We ran GW (G0W0 from r²SCAN) on SrMg2BiSb (strontium magnesium bismuth antimonide) (No. 156) and found that its calculated band gap is 1.77 eV.